Computed values

| crystal | symmetry | case | method | remark | surface energy γ [J/m2] |
|---|---|---|---|---|---|
| RuRhPt2Al4 | #99 | (110) face, thickness t = 8.7 Å | PET-MAD-S 1.6 (machine-learned potential) | - | 1.7 |
| Ag2HgSnS3Te | #8 | (010) face, thickness t = 8.2 Å | PBEsol | - | 0.3 |
| SrTe2 | #140 | (100) face, thickness t = 6.9 Å | r2SCAN | - | 0.4 |
| CsAg3Se2 | #12 | (100) face, thickness t = 7.6 Å | r²SCAN+rVV10 | - | 0.6 |
| Mg4La2PtAg | #38 | (110) face, thickness t = 5.8 Å | PET-OMAD-S (machine-learned potential) | - | 0.9 |
| ScIrBi | F-43m | (110) surface, 11.3 Å film | r2SCAN | - | 1.1 |
| TaNb4Ga3 | #140 | (101) face, thickness t = 11.3 Å | r2SCAN | - | 2.3 |
| YbNi2B2C | #139 | (100) face, thickness t = 5.2 Å | PBEsol | - | 2.4 |
| SrNbIr | #129 | (100) face, thickness t = 9.1 Å | PBEsol | - | 1.4 |
| La2NiGaSi2 | #44 | (100) face, thickness t = 4.1 Å | PBEsol | - | 1.3 |
| LaAuZnAs2 | #156 | (11-20) face, thickness t = 6.5 Å | r²SCAN+SOC | doubtful: it includes the strain energy of another functional's geometry | 0.7 |
| Ag2CuAl2 | #44 | (010) face, thickness t = 3.8 Å | EAM (force field) | - | 1.2 |
| Ti2NbIn | #225 | (110) face, thickness t = 4.6 Å | r²SCAN+rVV10 | - | 2.0 |
| CdHgZnTe3 | #156 | (11-20) face, thickness t = 4.5 Å | PBEsol | - | 0.2 |
| InTiF5 | #44 | (010) face, thickness t = 8.9 Å | HSE06 | doubtful: it includes the strain energy of another functional's geometry | 0.0 |
| Ca6S5 | #12 | (010) face, thickness t = 17.9 Å | PET-MAD-S 1.6+D3(BJ) (machine-learned potential) | - | 1.2 |
| ScPt2Si2 | P4/nmm | (100) surface, 11.6 Å film | PBEsol | - | 1.7 |
| VIr2Al8 | #71 | (001) face, thickness t = 16.6 Å | HISS+SOC | doubtful: it includes the strain energy of another functional's geometry | 2.4 |
| Ni5Cu4 | I4/mmm | (001) surface, 7.0 Å film | PBEsol | - | 2.3 |
| SrAg4Ge2 | #65 | (100) face, thickness t = 8.8 Å | HSE06 | doubtful: it includes the strain energy of another functional's geometry | 0.9 |
| Zr2Ag3 | P4/nmm | (100) surface, 7.0 Å film | PBEsol | - | 1.8 |
| YRhPdZn | #216 | (110) face, thickness t = 4.5 Å | PBEsol | - | 1.1 |
| CaCu2O3 | #59 | (100) face, thickness t = 6.1 Å | r2SCAN | - | 0.9 |
| Ti2TaW2Mo4 | #12 | (100) face, thickness t = 12.7 Å | rVV10 | doubtful: it includes the strain energy of another functional's geometry | 3.3 |